Calculations on Al6Sn5 (space group R-3c) with MACE-MPA-0 (machine-learned potential) (remark: without LO-TO splitting) yield a highest-frequency Γ mode without LO–TO splitting of 262 cm⁻¹.